Ca-doped wurtzite ZnS with Ca on 41.7% of cation sites, fully relaxed Zn28Ca20S48 supercell, one special quasi-random structure / r2SCAN+rVV10 / mean net Bader charge of Zn: 0.96 e / mean net Bader charge of Ca: 1.51 e / mean net Bader charge of S: -1.19 e
cubic Y2O3, interstitial oxygen adjacent to substitutional germanium on the yttrium site, charge 0, spin 1/2, on the Y site with 6 O at a mean 2.28 Å, about C1 symmetry, nucleus: Ge with 4 O at 1.75 to 1.81 Å, part of the defect, 3.83 Å from the atom with the most spin / HSE06 (remark: this charge is never the stable one) / ⁷³Ge quadrupolar coupling constant: 31.3 MHz / electric field gradient asymmetry parameter: 0.34 / atomic spin population (Voronoi partitioning): 0.010 electrons / site-projected net spin of s character (PAW sphere): 0.004 electrons / Np↑ − Np↓ in the atom's PAW sphere: 0.008 electrons / d contribution to the site's PAW-sphere spin magnetisation: 0.002 electrons
aqueous equilibrium [Ce(C5H7O2)(H2O)6]³⁺ + H2O ⇌ [Ce(C5H7O2)(OH)(H2O)6]²⁺ + H⁺, ligand, in any protonation state: acetylacetonate / LC-ωPBE-D3(BJ)/SMD//B3LYP-D4 with no outer waters and a literature proton hydration energy (remark: the same calculation in ωB97M-V/SMD missed its lab check; the method's mean absolute error on like measurements is 4.1 log units) / pK_a at 25 °C: 0.7
amorphous In-Zn-O with In:Zn = 1:2, O atom (bonded to 2 In and 2 Zn at 1.91 to 2.46 Å), quenched sample no. 4, free of defects / r²SCAN (remark: such values missed their lab check; a learned potential made the glass) / ¹⁷O NMR quadrupolar coupling parameter C_Q: 3.82 MHz / quadrupolar asymmetry parameter ηQ: 0.09
isolated slab with 2 metal-atom layers built from bulk antipolar Pbca HfO2 in the (100) orientation, indices defined for lattice constants 10.0, 5.2, 5.0 Å, nothing adsorbed / HSE06 on r2SCAN+rVV10 geometries (remark: not checked against measurements; it may have no barrier to the lower form; only metastable) / γ_surf (mean of both faces): 1.8 J/m2 / ΔE_tot w.r.t. the bulk P21/c phase: 1517.2 meV per cation / magnitude of the vacuum potential step across the slab: 0.00 eV
VN (P-6m2, No. 187), vacancy-assisted zinc migration, substituting for V, as a complex with a vacant V site / r²SCAN (remark: this method missed its lab check; a structure wasn't relaxed in its final electronic state) / activation energy for diffusion with a frozen-in vacancy concentration: 2.00 eV
amorphous Zr2Al2O7, one Kr atom, at one cell's lowest site, centred 1.76 Å from the nearest atom of the undisturbed glass, closest contact Kr to O 2.67 Å, at rest / r2SCAN+rVV10 (remark: a learned potential made the glass; bonds of the glass change) / net charge on the Kr atom by Bader partitioning: 0.00 e / largest single-atom displacement of the glass network: 1.05 Å / distortion energy of the glass matrix: 2.00 eV
amorphous In-Ga-Zn oxide (In:Ga:Zn = 1:3:6), O atom (bonded to 4 Zn; 3.01 Å from the defect) at an O vacancy (charge +2; the missing O was bonded to 1 Ga and 2 Zn; nearest metals Zn at 2.3 Å, Zn at 2.4 Å, Ga at 2.5 Å, Zn at 2.9 Å and Ga at 3.0 Å) / HSE06 on r2SCAN geometries (remark: such values missed their lab check; a learned potential made the glass) / ¹⁷O NMR quadrupolar coupling parameter C_Q: 2.20 MHz